r2SCAN gives an Au atom inserted into amorphous HfO₂ (mean of per-cell minimum-energy sites) (remark: not checked against measurements; a learned potential made the glass) a trap level Et − Ev (+3/+1) of 0.60 eV and a trap level Et − Ev (+1/−1) of 2.49 eV.
r²SCAN+rVV10 gives tetragonal (P42/nmc) HfO2 with Al on 3.12% of the cation sites and H on 1.56% of the anion sites (stress-free, one quasi-random Hf31AlO63H cell) (remark: this method missed its lab check; the tetragonal cell is distorted, and is tetragonal only on average) a direction-averaged clamped-strain static permittivity of 28.3, a smallest principal component of the clamped static dielectric tensor of 17.5, an intermediate principal clamped static permittivity ε^S of 31.1 and a highest principal static k value at fixed strain of 36.2.
ωB97M-V//ωB97X-D3(BJ) gives the gas-phase protolysis Hf(CH3O)2Cl2 + CH3OH → Hf(CH3O)3Cl + HCl (remark: this method missed its lab check on activation energies; the saddle lies below the separated products) a Δ‡H at 298 K (singlet PES, referenced to separated reactants) of 8.6 kJ/mol.
harmonic transition-state theory on rev-vdW-DF2 predicts that the reaction Al(CH3)3* → Al(CH3)2* + CH3* on Al-terminated γ-TiAl(110) precovered with 8.8 Cl per nm² (lateral cell area: 1.37 nm²) (remark: this method missed its lab check on clean surfaces' barriers; the layer has a lower arrangement that the search missed; the surface itself rearranges; counts from the reactant's rearranged layer; the search may have missed a lower arrangement of the layer; may include a further rebuilding of the surface; the layer is metastable; any barrier to entering the layer is left out) has a log10 of the reactive sticking probability at 300 °C, assuming no blocking by the layer of -3.2.
LDA on r²SCAN+rVV10 geometries predicts that a free-standing α-Al₂O₃(101̄0) thin film (corundum, R3̄c, 12 cation layers) (Miller indices refer to a 4.8 × 4.8 × 13.0 Å cell, 2 O per 62 Å² cell on each surface replaced by 2 F each) (remark: not checked against measurements) has an absolute difference in E_vac between the top and bottom surfaces of 0.00 eV.
HISS gives a near-interfacial silicon vacancy in a SiO₂/Si₀.₇₅Ge₀.₂₅ heterostructure ((110) orientation, Si₀.₇₅Ge₀.₂₅ strained in plane to match silicon) (8.5 Å into Si₀.₇₅Ge₀.₂₅ from interface 2, local environment 1 Ge + 3 Si) (remark: one site in one model; shallow levels aren't counted; a nearby site is lower; a lower state of another sort isn't counted) a thermodynamically stable charge state for EF at the Si₀.₇₅Ge₀.₂₅ valence band maximum of 1 e and a stable charge q at the Si₀.₇₅Ge₀.₂₅ conduction-band edge Fermi level position of -1 e.
LAK on r²SCAN geometries predicts that InAlP₂ (P-4m2) with 3.12% of the P sites occupied by S (6.8×10²⁰ cm⁻³) (ordered alloy, neutral dopants in a periodic supercell, undoped r2SCAN lattice parameters, without SOC) (remark: the same calculation in HSE06 missed its lab check) has a m_opt,∥c (undoped host, RBA, matched electron concentration) of 0.363 mₑ and a rigid-band optical mass m*_opt perpendicular to c of the undoped crystal at matched electron density of 0.534 mₑ.
binary-encounter-Bethe (BEB) theory on G0W0 levels//ωB97X-D3(BJ) gives gaseous Ga(OSiH3) (name: (siloxo)gallium) (remark: not checked against measurements) an electron energy at which the ionization cross section peaks of 73 eV.
ωB97M-V/SMD//B3LYP-D4 gives OH⁻ attack, with N(CH₃)₄⁺, on the Si-Si bond of SiH₂-Si in water, at an edge site of a ten-atom Si cluster capped with H that models a Si(100) surface (reactants plus 3 explicit H2O, preformed etchant complex conc. 1 M, associative mechanism) (remark: this method missed its lab check) a ΔG‡ at 25 °C (maximum rise in G from the reactants or any prior minimum) of 37.6 kJ/mol and a log10 k (Eyring, per bond, k in s⁻¹, 25 °C, 1 M preassociated etchant) of 6.2.
HISS gives W on Hf's site next to a vacancy of O in monoclinic HfO2 (space group P21/c) (on the O site with 3 Hf neighbours at a mean 2.08 Å, net spin 1 μB at charge +3 and 2 μB at charge +2) (remark: the spin is unsure; the pair isn't bound at some charges; such values missed their lab check) a vertical transition energy for radiative electron capture, initial charge state +3 of 2.11 eV and an E_abs for electron photoemission to the conduction band from q = +2 (vertical) of 4.42 eV.
r²SCAN with half a core hole predicts that an O atom (neighbours Ga at 1.91 Å (which has 5 O), Ga at 1.92 Å (4 O), Ga at 1.96 Å (4 O); 2.16 Å from the defect) at an O vacancy (charge +2; the missing O was bonded to 3 Ga; nearest metals Ga at 1.9 Å, Ga at 2.4 Å, Ga at 2.7 Å, Ga at 3.0 Å and Ga at 3.2 Å) in amorphous Ga2O3 (1 eV broadening, energy scale calibrated to ZnO's measured peak) (remark: not checked against measurements; a learned potential made the glass) has an absolute height of the 1st of 4 peaks in the oxygen K-edge absorption spectrum of 1.47 Mb, a X-ray absorption cross-section σ at the 2nd of 4 O K-edge peaks of 1.07 Mb, an O K-edge XAS peak height (absolute cross section, 3rd of 4 peaks) of 0.64 Mb and an O K-edge absorption cross section at the 4th of 4 peaks of 0.43 Mb.
r²SCAN molecular dynamics gives one impact of a neutral 25 eV O atom on bare TiN(100) (incident along the normal, aimed at a point 0.1 Å from the highest Ti atom, on a line that passes 0.10 Å from Ti 0.2 Å below the top and 0.10 Å from N 2.2 Å below the top, slab at 0 K, depths below the host's highest atom, negative above it) (remark: the pseudopotentials make the closest collision's repulsion too high; one trajectory, not a mean) a nearest-neighbor distance dNN of the projectile at 23.7 fs of 2.75 Å.
optB88-vdW//rev-vdW-DF2 predicts that the reaction Rh(CH2CHCH2)3* → Rh(CH2CHCH2)2* + CH2CHCH2* on Rh(211) precovered with 7.9 NH per nm² (1.78 nm² cell) (remark: the same calculation in rev-vdW-DF2 missed its lab check on clean surfaces' barriers) has an apparent activation barrier, referenced to the gas-phase reactant of -1.69 eV.
r²SCAN + T-matrix and Boltzmann transport gives interstitial Ti in 4H-SiC (space group P63mc) (4H polytype, charge +2, 2 unpaired electrons, no free-carrier scattering, 1e20 defects/cm³) (remark: this method missed its lab check on dopants that give free carriers; the defect's scattering is probably a little low; leaves out scattering by the defect's spin or reorientation) a mean defect scattering rate of 2 THz phonons of 0.30 ns⁻¹, a mean defect scattering rate of 3 THz phonons of 1.7 ns⁻¹, a mean defect scattering rate of 4 THz phonons of 6.4 ns⁻¹, a mean defect scattering rate of 6 THz phonons of 130 ns⁻¹, a mean defect scattering rate of 8 THz phonons of 140 ns⁻¹ and a mean defect scattering rate of 12 THz phonons of 160 ns⁻¹.
PBE0-D3(BJ) on r²SCAN+rVV10 geometries predicts that one H2 molecule in amorphous GeO2 (at one cell's lowest site, centred 2.72 Å from the nearest atom of the undisturbed glass, closest contact H to O 2.52 Å) (remark: not checked against measurements; a learned potential made the glass) has a solution energy (relative to the free gas, negative if bound) of -0.14 eV.
r2SCAN predicts that an interfacial In dangling bond backed by two P and one O, with F added, in HfO₂ on In-terminated InP(001) (within InP at 1.0 Å from interface 2, formed by HfO₂ and the lower InP(001) surface ending in a cation plane) (remark: one site in one model; the site was built around H, so may be tight; a lower structure may be missing; not checked against measurements) has a passivation energy referenced to molecular F₂ (negative = exothermic, EF at mid-gap of InP) of -3.30 eV and an energy of passivation by HF with release of 1/2 H₂ (exothermic if negative), Fermi level at mid-gap of InP of -0.48 eV.
r²SCAN+rVV10//rev-vdW-DF2 predicts that solid MgNb2(C2H6O)2(OEt)12 (C2H6O has SMILES CCO) (molecular crystal, space group P1̄, Z = 1 per primitive cell, ordered model of a disordered crystal) (remark: the same calculation in rev-vdW-DF2 missed its lab check on differences between like compounds; melting and decomposition are ignored) has a log10 VP (Pa, 25 °C) of -9.4, a log10 VP (Pa, 125 °C) of -1.4, a log10 VP (Pa, 175 °C) of 1.3, a log10 VP (Pa, 225 °C) of 3.4 and a T_sub(P_vap = 1 Torr) of 467 K.
G0W0@ωB97X-D3(BJ)//ωB97X-D3(BJ) gives gaseous SnH3(OSiMe3) (name: trihydrido(trimethylsiloxo)tin) (remark: not checked against measurements) an ionization energy of occupied level 8, counted from the highest, degenerate levels grouped of 14.3 eV, an ionization energy of occupied level 9, counted from the highest, degenerate levels grouped of 14.6 eV, an ionization energy of occupied level 10, counted from the highest, degenerate levels grouped of 15.6 eV, an ionization energy of occupied level 11, counted from the highest, degenerate levels grouped of 17.6 eV, an ionization energy of occupied level 12, counted from the highest, degenerate levels grouped of 22.0 eV and an ionization energy of occupied level 13, counted from the highest, degenerate levels grouped of 22.8 eV.
harmonic transition-state theory on r²SCAN+rVV10//rev-vdW-DF2 predicts that the reaction MeCpH* → (MeCp)* + H* on Al-terminated D023-ZrAl3(110) (MeCpH: 1-methylcyclopentadiene) (remark: the same calculation in rev-vdW-DF2 missed its lab check on barriers) has a base-10 logarithm of the forward reaction rate constant in s⁻¹ at 200 °C of 6.4, a base-10 logarithm of the forward reaction rate constant in s⁻¹ at 300 °C of 7.8, a base-10 logarithm of the forward reaction rate constant in s⁻¹ at 400 °C of 8.8, a base-10 logarithm of the per-site reverse rate constant in s⁻¹ at 300 °C and unit coverages of 2.1 and a log10 of the reactive sticking probability at 300 °C of -0.6.
PBEsol ΔSCF on r²SCAN+rVV10 geometries gives a surface O atom (bonded to H and 2 Zn; accepting an H bond from O; 0.2 Å above the adsorbate-free surface's top heavy atom) beside intact adsorbed SiHCl3 on hydroxylated w-ZnO(0001) with a bridging OH coverage of 5.6 nm⁻² (adsorbed at an areal density of 0.92/nm²) (remark: its lab check passed, but had no case like this; the slab has an unscreened polarization field; the slab's own field lowers the top's lines by roughly 0.2 eV against the substrate's; at best metastable, as a reacted form is lower; a bond of the surface opens) an O 1s binding energy (referenced to the vacuum level of the adsorbate-free surface, calibrated to one measured line) of 534.82 eV and an O 1s BE shift from the substrate signal of 1.30 eV.
PBEsol on HSE06 geometries gives a Moᵢ center in gallium mononitride (charge +3, spin 3/2, about Cs symmetry, nucleus: N with 3 Ga at 1.95 to 1.98 Å and 1 Mo at 2.04 Å, 2.04 Å from the atom with the most spin) a ¹⁴N Fermi contact hyperfine constant of 0.12 MHz, a dipolar hyperfine coupling T of ¹⁴N (A∥ = A_iso + 2T) of -1.58 MHz, an e²Qq/h (¹⁴N) of -1.13 MHz and a N↑ − N↓ in the atom's Voronoi cell of 0.203 electrons.
rev-vdW-DF2 gives NH₂NH on the hfac-covered Ir(211) surface (1.6 hfac nm⁻²) (1.82 nm² cell, hfac: hexafluoroacetylacetonate) a net Bader charge of the adsorbate of 0.00 e, an adsorption-induced work function change of -0.34 eV and a harmonic ν_max of the adsorbate of 3355 cm^-1.
rev-vdW-DF2 predicts that a bilayer of H-MoSeTe (Se-Mo-Te from the bottom) in AbA AbA stacking (sites lettered from the bottom, anions in capitals) (remark: not checked against measurements) has an electrostatic potential offset between vacuum plateaus (top minus bottom) of 1301.4 mV.
HSE06 on r²SCAN geometries gives an O atom (bonded to 1 In and 2 Ga; 3.71 Å from the defect) at an O vacancy with one H 3.7 Å away (charge -1; as H on metal; the missing O was bonded to 1 In and 2 Ga; the metals nearest to the vacant site are In at 1.5 Å, In at 2.0 Å, In at 2.4 Å, In at 3.3 Å and Ga at 3.3 Å) in a-InGaO (In:Ga = 1:1) (remark: such values missed their lab check; a learned potential made the glass; it may ionize in a larger cell; metals trap two of the electrons, and in HSE06 such forms are almost never as stable as charge +1) a C_Q(¹⁷O) of 5.65 MHz.